Simulation summary

Compound; Case; Theory; Remark; IR intensity loss per cell (equivalent single line of the same peak height) [km/mol]
α-cristobalite SiO2(101) with 4.9 single silanols per nm²; loss peak (mostly the O-C stretch of CH3 bonded to O) in the infrared difference spectrum (after less before, reacting groups only, field normal to the surface, 20 cm-1 line width) of the step O-Hf(OMe)3* → O-HfH(OMe)2* + H2C=O (earlier: Hf(OMe)4 monomer binds at O-H and loses OMe as MeOH), 1.6 nm² cell; r²SCAN+rVV10; "not checked against measurements; the product may have lower forms"; 160
Mo(110) with no preadsorbed species; loss peak (mostly the Si-H stretch of SiH bonded to three Mo) in the infrared difference spectrum (after less before, reacting groups only, field normal to the surface, 20 cm-1 line width) of the step SiH3* → SiH2* + H* (earlier: SiH4 dissociates at its bond to H), cell area 1.1 nm²; r²SCAN+rVV10; "not checked against measurements; the product may have lower forms"; 30
Ru(0001) with no preadsorbed species; loss peak (mostly the symmetric C-H stretch of CH2 bonded to C and three Ru) in the infrared difference spectrum (after less before, reacting groups only, field normal to the surface, 20 cm-1 line width) of the step ZnEt* → Zn* + Et* (earlier: ZnEt2 dissociates at its bond to Et), cell area 1.0 nm²; r²SCAN+rVV10; "not checked against measurements; the product may have lower forms"; 1.3